Calculated properties

r2SCAN+D4 gives Ag14Li3IBr18 (space group Cm, monoclinic) an atomic volume of 28 A^3/atom.
DFT-r2SCAN gives CuNi7Si4 (space group Pm, monoclinic) a bulk modulus B of 210 GPa.
r2SCAN+rVV10 predicts that LiH4F5 (space group I4/m, tetragonal) has a crystal density of 2.17 g/cc, an E_hull (compound itself excluded from the hull) of 48 meV per atom and an atomisation energy per atom of 3.50 eV atom⁻¹.
HSE06+D3 predicts that CdLi2SiTe4 (space group Pmn21, orthorhombic) has a total magnetic moment per atom of 0.0 Bohr magnetons per atom.
r2SCAN+rVV10 predicts that GeNb3S6 (space group P6322, hexagonal) has an area-weighted mean surface energy from the Wulff construction of 0.59 J m⁻², a Wulff area ratio A_{hkl}/A_total for the dominant form of 65 %, a flatness of the crystal's equilibrium form of 4.13, an elongation ratio of the Wulff shape of 1 and a nanoparticle formation energy (size 5 nm) of -1.013 eV atom⁻¹.
r2SCAN+rVV10 gives Ba2CaB2N4 (space group R-3m) a total magnetic moment per atom of 0.0 Bohr magnetons per atom.
DFT-HSE06 predicts that barium manganese tantalate (space group P-3m1, trigonal) has a calculated bandgap of 3.5 eV.
DFT-r2SCAN predicts that IrSc3O6 (space group R-3, rhombohedral) has a shear elastic modulus of 64 GPa and an elastic modulus of 174 GPa.